DFT results

[r2SCAN+rVV10] orthorhombic NdTa2O6F (space group Imma, no. 74), (110)-oriented surface (remark: 4f levels left out): semilocal electron affinity = 3.38 eV, semilocal ionisation energy = 7.08 eV
[r2SCAN+rVV10] monoclinic AsP3S6 (space group P21/m, no. 11), (100)-oriented surface: semilocal electron affinity = 3.89 eV, semilocal ionisation energy = 6.11 eV
[r2SCAN+rVV10] Ra2Ba2O(O2)3 (space group P2/m), (20-1) surface: semilocal electron affinity = 1.44 eV, semilocal ionisation energy = 4.10 eV
[r2SCAN+rVV10] Cs2Rb3Na2Ag8V5O20 (space group I-42m), (001) surface (remark: from the mean of two faces 1.8 eV apart; about 1.0 eV more on a face of like energy): semilocal electron affinity = 2.49 eV, semilocal ionisation energy = 4.37 eV